Computed values

- neutral Sc atom interacting with a neutral Cr atom in vacuum, lowest-energy electronic solution found, head-on encounter, energy as E_CM: scalar-relativistic LDA (remark: not checked against measurements) distance of closest approach (at 1000 eV) 0.493 Å, distance of closest approach (at 3000 eV) 0.3304 Å
- an isolated pair of neutral P and Mn atoms, lowest electronic state found, head-on collision, by centre-of-mass energy: scalar-relativistic LDA (remark: not checked against measurements) distance of closest approach (at 1 eV) 1.539 Å, distance of closest approach (at 3 eV) 1.473 Å, distance of closest approach (at 10 eV) 1.331 Å, distance of closest approach (at 30 eV) 1.129 Å, distance of closest approach (at 100 eV) 0.888 Å, distance of closest approach (at 300 eV) 0.680 Å
- neutral B atom interacting with a neutral Si atom in vacuum, lowest-energy electronic solution found, head-on encounter, energy as E_CM: scalar-relativistic Hartree-Fock (remark: not checked against measurements) distance of closest approach (at 1 eV) 1.459 Å, distance of closest approach (at 3 eV) 1.384 Å, distance of closest approach (at 10 eV) 1.214 Å, distance of closest approach (at 30 eV) 0.952 Å, distance of closest approach (at 100 eV) 0.652 Å, distance of closest approach (at 300 eV) 0.4484 Å
- neutral Ga atom interacting with a neutral Y atom in vacuum, lowest-energy electronic solution found, head-on encounter, energy as E_CM: scalar-relativistic CCSD(T) (remark: not checked against measurements) distance of closest approach (at 1000 eV) 0.611 Å, distance of closest approach (at 3000 eV) 0.4287 Å
- neutral C atom interacting with a neutral Te atom in vacuum, lowest-energy electronic solution found, head-on encounter, energy as E_CM: scalar-relativistic MP2 (remark: not checked against measurements) distance of closest approach (at 1000 eV) 0.4339 Å, distance of closest approach (at 3000 eV) 0.2746 Å
- neutral Ge atom interacting with a neutral In atom in vacuum, lowest-energy electronic solution found, head-on encounter, energy as E_CM: scalar-relativistic MP2 (remark: not checked against measurements) distance of closest approach (at 1 eV) 1.953 Å, distance of closest approach (at 3 eV) 1.829 Å, distance of closest approach (at 10 eV) 1.619 Å, distance of closest approach (at 30 eV) 1.381 Å, distance of closest approach (at 100 eV) 1.117 Å, distance of closest approach (at 300 eV) 0.890 Å
- neutral Cl atom interacting with a neutral Ru atom in vacuum, lowest-energy electronic solution found, head-on encounter, energy as E_CM: scalar-relativistic r2SCAN (remark: not checked against measurements) distance of closest approach (at 1 eV) 1.671 Å, distance of closest approach (at 3 eV) 1.607 Å, distance of closest approach (at 10 eV) 1.463 Å, distance of closest approach (at 30 eV) 1.260 Å, distance of closest approach (at 100 eV) 1.011 Å, distance of closest approach (at 300 eV) 0.793 Å
- an isolated pair of neutral He and Zn atoms, lowest electronic state found, head-on collision, by centre-of-mass energy: scalar-relativistic PBE0 (remark: not checked against measurements) distance of closest approach (at 1000 eV) 0.2253 Å, distance of closest approach (at 3000 eV) 0.126 Å
- an isolated pair of neutral He and B atoms, lowest electronic state found, head-on collision, by centre-of-mass energy: scalar-relativistic r2SCAN (remark: not checked against measurements) distance of closest approach (at 1 eV) 1.506 Å, distance of closest approach (at 3 eV) 1.073 Å, distance of closest approach (at 10 eV) 0.757 Å, distance of closest approach (at 30 eV) 0.558 Å, distance of closest approach (at 100 eV) 0.3638 Å, distance of closest approach (at 300 eV) 0.207 Å
- neutral Ne atom interacting with a neutral Cs atom in vacuum, lowest-energy electronic solution found, head-on encounter, energy as E_CM: scalar-relativistic Hartree-Fock (remark: not checked against measurements; the basis may hold a barely bound electron too tightly) distance of closest approach (at 3000 eV) 0.3396 Å
- neutral B atom interacting with a neutral Al atom in vacuum, lowest-energy electronic solution found, head-on encounter, energy as E_CM: scalar-relativistic PBE0 (remark: not checked against measurements) distance of closest approach (at 1 eV) 1.517 Å, distance of closest approach (at 3 eV) 1.423 Å, distance of closest approach (at 10 eV) 1.224 Å, distance of closest approach (at 30 eV) 0.938 Å, distance of closest approach (at 100 eV) 0.640 Å, distance of closest approach (at 300 eV) 0.4396 Å
- neutral W atom interacting with a neutral Tl atom in vacuum, lowest-energy electronic solution found, head-on encounter, energy as E_CM: scalar-relativistic LDA (remark: not checked against measurements) distance of closest approach (at 300 eV) 1.023 Å, distance of closest approach (at 1000 eV) 0.781 Å, distance of closest approach (at 3000 eV) 0.590 Å
- neutral C atom interacting with a neutral Hf atom in vacuum, lowest-energy electronic solution found, head-on encounter, energy as E_CM: scalar-relativistic MP2 (remark: not checked against measurements; lacks spin-orbit coupling, which matters here; less sure, as one determinant describes the pair poorly) distance of closest approach (at 30 eV) 1.041 Å
- an isolated pair of neutral Cl and Mn atoms, lowest electronic state found, head-on collision, by centre-of-mass energy: scalar-relativistic ωB97M-V (remark: not checked against measurements) distance of closest approach (at 1000 eV) 0.4729 Å, distance of closest approach (at 3000 eV) 0.3149 Å
- neutral N atom interacting with a neutral Cs atom in vacuum, lowest-energy electronic solution found, head-on encounter, energy as E_CM: scalar-relativistic r2SCAN (remark: not checked against measurements) distance of closest approach (at 1 eV) 1.749 Å, distance of closest approach (at 3 eV) 1.572 Å, distance of closest approach (at 10 eV) 1.370 Å, distance of closest approach (at 30 eV) 1.165 Å, distance of closest approach (at 100 eV) 0.923 Å, distance of closest approach (at 300 eV) 0.682 Å
- neutral Kr atom interacting with a neutral Rh atom in vacuum, lowest-energy electronic solution found, head-on encounter, energy as E_CM: scalar-relativistic Hartree-Fock (remark: not checked against measurements) distance of closest approach (at 1 eV) 2.442 Å, distance of closest approach (at 3 eV) 2.094 Å, distance of closest approach (at 10 eV) 1.730 Å, distance of closest approach (at 30 eV) 1.441 Å, distance of closest approach (at 100 eV) 1.146 Å, distance of closest approach (at 300 eV) 0.906 Å